SrPd2ZnAl (I-4m2, no. 119)
functional: r2SCAN meta-GGA
ρ × λ (worst axis): 19.9 ×10⁻¹⁶ Ω m²

Li2Rh (P6/mmm)
functional: r2SCAN meta-GGA
ρ × λ (worst axis): 63.8 ×10⁻¹⁶ Ω m²

Mn3FeN4 (I-42m)
functional: r2SCAN meta-GGA
ρ × λ (worst axis): 62.6 ×10⁻¹⁶ Ω m²
spin polarization of the current: 99 %

Zr2PtSi2 (C2/m, no. 12)
functional: r2SCAN meta-GGA
ρ × λ (worst axis): 25.1 ×10⁻¹⁶ Ω m²

La2YScTe4 (P2/m, no. 10)
functional: r²SCAN+rVV10
ρ × λ (worst axis): 15.9 ×10⁻¹⁶ Ω m²

Tl2FeHfO6 (R3)
functional: r²SCAN+U
ρ × λ (worst axis): 195 ×10⁻¹⁶ Ω m²

LaAu2Ga3 (C2/m, no. 12)
functional: r2SCAN meta-GGA
ρ × λ (worst axis): 26.1 ×10⁻¹⁶ Ω m²

SrAl2Si2 (Pnma, no. 62)
functional: r2SCAN meta-GGA
ρ × λ (worst axis): 598 ×10⁻¹⁶ Ω m²

Sc2SnTe (I41/amd, no. 141)
functional: r²SCAN+rVV10
ρ × λ (worst axis): 54.9 ×10⁻¹⁶ Ω m²

La2NiPt3Si4 (P-4m2)
functional: r2SCAN meta-GGA
ρ × λ (worst axis): 39.3 ×10⁻¹⁶ Ω m²

TaNi7P2 (I4/mmm, no. 139)
functional: r2SCAN meta-GGA
ρ × λ (worst axis): 31.2 ×10⁻¹⁶ Ω m²

Zr5Sn3Sb (P63/mcm)
functional: r2SCAN meta-GGA
ρ × λ (worst axis): 44.4 ×10⁻¹⁶ Ω m²